DFT results

HSE06 run on V_O close to the interface of SiO₂ with unstrained Si₀.₂₅Ge₀.₇₅(001), at a depth of 3.1 Å in amorphous SiO₂ from interface 1, 2-fold coordinated by Si (remark: one site in one model; shallow levels aren't counted) finished: sole stable charge state within the Si₀.₂₅Ge₀.₇₅ band gap = 0.00 e